First-principles data

With r2SCAN, we obtain for a neutral Sr vacancy (VSr) (next to 12 Pt and 4 Sr) in monoclinic Pt8 Sr3 Zn1 [Cm, #8] (36-atom supercell) a D(E) averaged from about 0.4 eV below to about 0.4 eV above EF of 0.483 states/eV per atom.

Calculations on tetragonal V8 Zn1 [I4/mmm, #139] with MS1 yield a D(E) averaged from about 0.4 eV below to about 0.4 eV above EF of 1.212 states/eV per atom.

Calculations on tetragonal Mg1 O4 Ru1 [I4_1/a, #88] with AM05 yield a D(E) averaged from about 0.4 eV below to about 0.4 eV above EF of 0.580 states/eV per atom, a spin polarization P close to the Fermi level of 9.47 % and a highest spin moment of any atom of 0.530 μB.

Calculations on Cd substituting for Ni in BiNiF6 [R-3] (1 in 4) with r2SCAN yield a D(E) averaged from about 0.4 eV below to about 0.4 eV above EF of 0.131 states/eV per atom.